Simulation summary

Task: estimate the r2SCAN result for a Si vacancy near the interface of Si3N4 on Si(001) (9.3 Å into the Si from interface 2, at a site bonded to 4 Si) (remark: one site in one model; shallow levels aren't counted; a nearby site is lower; a lower state of another sort isn't counted; the defect moves or rebonds away from this site).
Answer: equilibrium trap charge state with EF at Ev of Si 1 e and stable charge state with the Fermi level at the conduction band minimum of Si -2 e

Q: What does TASK give for a Si vacancy near the interface of SiO2 on Si(001) under 1.5% biaxial compression (7.7 Å into the Si from interface 1, at a site bonded to 4 Si) (remark: one site in one model; shallow levels aren't counted)?
A: The equilibrium trap charge state with EF at Ev of Si is 0.00 e and the stable charge state with the Fermi level at the conduction band minimum of Si is -2 e.

Task: estimate the HISS result for a Si dangling bond (backed by two Si and one O) near the interface of ZrO2/SiO2 on Si(001) (0.6 Å into the Si from interface 1, the upper (001) face of Si against SiO2) (remark: one site in one model; shallow levels aren't counted).
Answer: equilibrium trap charge state with EF at Ev of Si 1 e and stable charge state with the Fermi level at the conduction band minimum of Si 0.00 e

Q: What does HISS give for a Si dangling bond (Si_2O≡Si•) near the interface of the HfO₂/SiO₂ stack with Si(001) (model 2) (distance from interface 4 0.6 Å, within Si, underside (001) face adjoining SiO₂) (remark: one site in one model; shallow levels aren't counted)?
A: The equilibrium trap charge state with EF at Ev of Si is 1 e and the stable charge state with the Fermi level at the conduction band minimum of Si is 0.00 e.

Q: What does r2SCAN give for interstitial H near the interfaces of Hf₀.₅Zr₀.₅O₂ on an interfacial SiO₂ layer on Si(001) (2.8 Å into the amorphous SiO2 from interface 3, the second interface of SiO2 with Hf0.5Zr0.5O2, bonded to 1 O at charge +1, bonded to 1 Hf at charge -1) (remark: one site in one model; shallow levels aren't counted)?
A: The equilibrium trap charge state with EF at Ev of Si is 1 e and the stable charge state with the Fermi level at the conduction band minimum of Si is -1 e.

Q: What does HISS give for nitrogen vacancy (V_N) in the vicinity of the Si₄O₅N₂/Si(001) interface (site in the amorphous Si₄O₅N₂ film, 0.1 Å off interface 2, CN = 3 (Si)) (remark: one site in one model; shallow levels aren't counted; the defect moves or rebonds away from this site; includes a wider rearrangement of the stack)?
A: The equilibrium trap charge state with EF at Ev of Si is 1 e and the stable charge state with the Fermi level at the conduction band minimum of Si is -1 e.

Q: What does TASK give for an O vacancy with added N near the interface of HfO2 on Si(001) (0.3 Å into the amorphous HfO2 from interface 1, the upper (001) face of Si against HfO2) (remark: one site in one model; shallow levels aren't counted; includes a wider rearrangement of the stack)?
A: The equilibrium trap charge state with EF at Ev of Si is 1 e and the stable charge state with the Fermi level at the conduction band minimum of Si is -1 e.

Task: estimate the HISS result for H interstitial near the Si(001) interface with Al₂O₃ (7.9 Å into the Si from interface 2, the lower (001) face of Si against Al2O3, bonded to 2 Si at charge +1, bonded to 1 Si at charge -1) (remark: one site in one model; shallow levels aren't counted).
Answer: equilibrium trap charge state with EF at Ev of Si 1 e and stable charge state with the Fermi level at the conduction band minimum of Si -1 e